Hf3CN2 (Immm, orthorhombic), in the Hf3BN2 lattice by HISS+SOC -> D(E) averaged from about 0.2 eV below to about 0.2 eV above EF 0.204 states/eV per atom
Be2Zn (Fd-3m, cubic) by SCAN -> formation energy per atom 0.01 eV/atom
A15 Cr3Ir by r²SCAN -> formation energy per atom 0.14 eV/atom
ZrTiSe2Te2 (P3m1, trigonal) by r2SCAN+rVV10 -> D(E) averaged from about 0.2 eV below to about 0.2 eV above EF 0.278 states/eV per atom